Computed values

| compound | space group | system | method | remark | net spin moment of the cell [μB] | largest spin moment on one atom [μB] |
|---|---|---|---|---|---|---|
| YSc4AlN6 | Pmm2 | neutral Y vacancy defect, 48-atom host supercell | optB86b-vdW | doubtful | 0.118 | 0.031 |
| CsKCdSn | Amm2 | neutral K vacancy defect, 32-atom host supercell | r2SCAN+D3(BJ) | - | 1 | 0.071 |